First-principles data

| Compound | Symmetry | Functional | ΔH_f [eV atom⁻¹] |
|---|---|---|---|
| Na2CaGeCl6 | R3, no. 146 | r2SCAN+rVV10 | -1.95 |
| MgZr4Rh intermetallic | P4/mmm, no. 123 | DFT (r2SCAN) | -0.29 |
| CsRb2PdCl5 (cesium rubidium palladium chloride) | P4/mbm, no. 127 | r2SCAN+rVV10 | -1.82 |
| Mn3Ti5O16 (manganese titanium oxide) | Cm, no. 8 | r2SCAN+U | -2.65 |
| Zn3Ga2Cr12Se24 (zinc gallium chromium selenide) | I-4m2, no. 119 | DFT (r2SCAN) | -0.84 |
| Ce5Cr2S12 (cerium chromium sulfide) | C2/m, no. 12 | DFT (r2SCAN) | -1.88 |
| ordered Rb0.5K0.5NaO | P-3m1, no. 164 | DFT (r2SCAN) | -1.18 |
| Sr2PdUO6 (strontium palladium uranium oxide) | C2/m, no. 12 | DFT (r2SCAN) | -2.79 |